According to WC, Al6MoNb (Cmmm) has a density of states within about 0.2 eV of the Fermi level of 0.399 states/eV per atom.
According to PBEsol, CNb (F-43m) (under an applied pressure of 10 GPa) has a density of states within about 0.2 eV of the Fermi level of 0.464 states/eV per atom and a mean Fermi velocity of 5.705 10⁵ m/s.